Calculated properties

Task: estimate the MACE-MPA-0 (machine-learned potential) result for PbO in Imm2 (+1.6% biaxial strain in the (001) plane).
Answer: energy difference ΔE with respect to the unstrained lattice 2.007 meV atom⁻¹ and ⟨σ_∥⟩ (tension positive) 0.857 GPa

Task: estimate the DFT-r2SCAN result for NbAs in I41md (+2.4% biaxial strain in the (100) plane).
Answer: energy difference ΔE with respect to the unstrained lattice 15.65 meV atom⁻¹ and ⟨σ_∥⟩ (tension positive) 5.887 GPa

Q: What does DFT-r2SCAN give for RbAlPH in P63mc, No. 186 (+3% biaxial strain parallel to (0001), zero out-of-plane strain)?
A: The energy difference ΔE with respect to the unstrained lattice is 14.42 meV atom⁻¹ and the ⟨σ_∥⟩ (tension positive) is 3.309 GPa.

Q: What does DFT-r2SCAN give for Bi4Se3O4 in Amm2, No. 38 (-3.6% biaxial strain parallel to (010), zero out-of-plane strain)?
A: The energy difference ΔE with respect to the unstrained lattice is 29.72 meV atom⁻¹ and the ⟨σ_∥⟩ (tension positive) is -7.338 GPa.

Task: estimate the DFT-r2SCAN result for zinc monoxide in I4cm, No. 108 (-4.5% biaxial strain parallel to (110), zero out-of-plane strain).
Answer: energy difference ΔE with respect to the unstrained lattice 57.32 meV atom⁻¹ and ⟨σ_∥⟩ (tension positive) -16.59 GPa

Q: What does BEEF-vdW give for Si2CSn in Fmm2, No. 42 (under biaxial strain of +1.5% in the (010) plane)?
A: The energy difference ΔE with respect to the unstrained lattice is 5.076 meV atom⁻¹ and the ⟨σ_∥⟩ (tension positive) is 2.825 GPa.

Task: estimate the DFT-PBEsol result for RbSrCO3F in P-6m2, No. 187 (under biaxial strain of -1% in the (10-10) plane).
Answer: energy difference ΔE with respect to the unstrained lattice 1.037 meV atom⁻¹ and ⟨σ_∥⟩ (tension positive) -1.039 GPa

Task: estimate the DFT (LDA) result for BeHg3TeS3 in R3m (-1.6% uniaxial strain along [1-100]).
Answer: energy difference ΔE with respect to the unstrained lattice 1.087 meV atom⁻¹ and axial stress under uniaxial loading (tensile positive) -0.815 GPa

Task: estimate the rVV10 result for Se4O9 in R-3, No. 148 (under biaxial strain of -2% in the (0001) plane).
Answer: energy difference ΔE with respect to the unstrained lattice 4.604 meV atom⁻¹ and ⟨σ_∥⟩ (tension positive) -3.099 GPa

Q: What does DFT-r2SCAN give for elemental sodium in Im-3m, No. 229 (under biaxial strain of -1.5% in the (111) plane) (remark: doubtful: the k-mesh, or the interpolation on it, may be too coarse)?
A: The energy difference ΔE with respect to the unstrained lattice is 0.575 meV atom⁻¹.

Q: What does DFT-PBEsol give for Ti6SeO5 in P-62m, No. 189 (under biaxial strain of +1% in the (10-10) plane)?
A: The energy difference ΔE with respect to the unstrained lattice is 2.825 meV atom⁻¹ and the ⟨σ_∥⟩ (tension positive) is 4.288 GPa.

Q: What does DFT-HSE06 give for LaPtSn in P-6m2, No. 187 (under biaxial strain of -2.4% in the (11-20) plane) (remark: doubtful)?
A: The energy difference ΔE with respect to the unstrained lattice is 7.910 meV atom⁻¹.

Q: What does DFT (LDA) give for HfZr2SiC4 in P3m1, No. 156 (under biaxial strain of +0.75% in the (11-20) plane)?
A: The energy difference ΔE with respect to the unstrained lattice is 1.412 meV atom⁻¹ and the ⟨σ_∥⟩ (tension positive) is 2.117 GPa.

Task: estimate the Stillinger-Weber (force field) result for ordered Cd0.4Hg0.4Zn0.2S in R3m, No. 160 (under biaxial strain of +1.5% in the (0001) plane).
Answer: energy difference ΔE with respect to the unstrained lattice 4.415 meV atom⁻¹ and ⟨σ_∥⟩ (tension positive) 1.945 GPa

Q: What does GFN1-xTB (tight binding) give for ordered Ga0.75Al0.25P0.25As0.75 in Pmm2, No. 25 (+1.5% uniaxial deformation along [010], cell otherwise fixed)?
A: The energy difference ΔE with respect to the unstrained lattice is 1.207 meV atom⁻¹ and the axial stress under uniaxial loading (tensile positive) is 1.259 GPa.

Task: estimate the DFT-r2SCAN result for AlB2N3 in Cmc21, No. 36 (under biaxial strain of +1% in the (001) plane).
Answer: energy difference ΔE with respect to the unstrained lattice 3.066 meV atom⁻¹ and ⟨σ_∥⟩ (tension positive) 7.193 GPa

Task: estimate the rVV10 result for Sn3PtS6Se2 in P3m1, No. 156 (-2.4% [11-20] uniaxial strain).
Answer: energy difference ΔE with respect to the unstrained lattice 4.667 meV atom⁻¹ and axial stress under uniaxial loading (tensile positive) -2.695 GPa

Task: estimate the DFT-PBEsol result for Hf2N2S in P-3m1, No. 164 (+2.25% [0001] uniaxial strain).
Answer: energy difference ΔE with respect to the unstrained lattice 4.832 meV atom⁻¹ and axial stress under uniaxial loading (tensile positive) 5.117 GPa

Q: What does DFT-r2SCAN give for cubic trihafnium tetranitride in I-43d, No. 220 (+1.5% [110] uniaxial strain)?
A: The energy difference ΔE with respect to the unstrained lattice is 1.867 meV atom⁻¹ and the axial stress under uniaxial loading (tensile positive) is 3.501 GPa.

Q: What does SevenNet-0 (machine-learned potential) give for Co4N in Pm-3m (+3% biaxial strain in the (111) plane)?
A: The energy difference ΔE with respect to the unstrained lattice is 14.34 meV atom⁻¹ and the ⟨σ_∥⟩ (tension positive) is 6.889 GPa.

Q: What does DFT-PBEsol give for C40 CrSi2 in P6222 (-3% biaxial strain in the (0001) plane, other dimensions held)?
A: The energy difference ΔE with respect to the unstrained lattice is 36.98 meV atom⁻¹ and the ⟨σ_∥⟩ (tension positive) is -18.34 GPa.

Task: estimate the DFT-HSE06 result for Si2Ge3C in Imm2 (+2.25% shear strain between [010] and [100]).
Answer: energy difference ΔE with respect to the unstrained lattice 1.616 meV atom⁻¹ and shear stress component 1.290 GPa

Task: estimate the DFT-PBEsol result for Ba2SrH3O3Br3 in R3, No. 146 (+2% uniaxial deformation along [11-20], cell otherwise fixed).
Answer: energy difference ΔE with respect to the unstrained lattice 1.628 meV atom⁻¹ and axial stress under uniaxial loading (tensile positive) 1.258 GPa

Q: What does DFT-r2SCAN give for HfSnO4 in Cmmm, No. 65 (+1% biaxial strain parallel to (001), zero out-of-plane strain)?
A: The energy difference ΔE with respect to the unstrained lattice is 3.136 meV atom⁻¹ and the ⟨σ_∥⟩ (tension positive) is 4.446 GPa.

Task: estimate the DFT-PBEsol result for ordered Mg0.5Zn0.5BeS2 in P-42m, No. 111 (under biaxial strain of +1% in the (001) plane).
Answer: energy difference ΔE with respect to the unstrained lattice 1.135 meV atom⁻¹ and ⟨σ_∥⟩ (tension positive) 1.038 GPa

Task: estimate the PET-OMat-S (machine-learned potential) result for AlN in R3m (+1.6% uniaxial strain along [0001], other dimensions held).
Answer: energy difference ΔE with respect to the unstrained lattice 3.259 meV atom⁻¹ and axial stress under uniaxial loading (tensile positive) 6.166 GPa

Task: estimate the MS0 result for K4SeSO6 in P3m1 (-1% biaxial strain in the (0001) plane).
Answer: energy difference ΔE with respect to the unstrained lattice 0.983 meV atom⁻¹ and ⟨σ_∥⟩ (tension positive) -0.644 GPa

Task: estimate the r²SCAN+rVV10 result for PbBr3 in C2/m, No. 12 (applied [100]–[010] shear of +2.25%).
Answer: energy difference ΔE with respect to the unstrained lattice 0.655 meV atom⁻¹ and shear stress component 0.281 GPa

Q: What does DFT-r2SCAN give for tetragonal silicon(IV) sulfide in I-42d, No. 122 (+1.6% biaxial strain parallel to (100), zero out-of-plane strain)?
A: The energy difference ΔE with respect to the unstrained lattice is 2.758 meV atom⁻¹ and the ⟨σ_∥⟩ (tension positive) is 1.300 GPa.

Q: What does DFT-r2SCAN give for In2Al2P3As in P-4m2 (+3% uniaxial strain along [110], other dimensions held)?
A: The energy difference ΔE with respect to the unstrained lattice is 7.371 meV atom⁻¹ and the axial stress under uniaxial loading (tensile positive) is 3.306 GPa.

Task: estimate the r²SCAN+D3(BJ) result for ordered Cd0.25Zn0.75Se0.5Te0.5 in R3m, No. 160 (+2.25% uniaxial deformation along [11-20], cell otherwise fixed).
Answer: energy difference ΔE with respect to the unstrained lattice 3.505 meV atom⁻¹ and axial stress under uniaxial loading (tensile positive) 1.841 GPa

Q: What does DFT-r2SCAN give for ordered Al0.5In0.5P0.25As0.25Sb0.5 in Fmm2, No. 42 (+2% [100] uniaxial strain)?
A: The energy difference ΔE with respect to the unstrained lattice is 2.917 meV atom⁻¹ and the axial stress under uniaxial loading (tensile positive) is 1.654 GPa.